First-principles data

## chalcopyrite AgGaSe2
DD-RSH-CAM with spin-orbit coupling results
computed smallest vertical gap relative to the band gap Eg, both from DD-RSH-CAM: 0.00 eV